Computed values

the gas-phase dissociation SiH(SH)⁺ → SiH + SH⁺
functional: ωB97M-V//ωB97X-D3(BJ)
remark: not checked against measurements
energy change on dissociation at 0 K: 5.43 eV